{"compound": "Zr5CN4", "space_group": "R-3m", "method": "DFT-r2SCAN", "phonon energy at 50% accumulation of the 77 K electrical resistivity [meV]": 20}